Computed values

formula & symmetry & case & theory & result \\
\hline
monoclinic InAl2GaSb3As & Pm & (001) biaxial strain, ε = +1% & hybrid DFT (HSE06) & volume 29 Å³/atom \\
monoclinic Y2O3 & C2/m & +1.5% biaxial strain in the (010) plane & PET-MAD-S 1.6+D3(BJ) (machine-learned potential) & energy relative to the unstrained cell 4.662 meV/atom; mean in-plane stress, positive in tension 3.687 GPa \\